First-principles data

gaseous SbMe2(OSiMe3), name: dimethyl(trimethylsiloxo)antimony / binary-encounter-Bethe (BEB) theory on Hartree-Fock orbitals with an ωB97M-V threshold (remark: this method missed its lab check) / maximum of the total ionization cross section σ_ion(E) for electron collisions: 23.1 Å²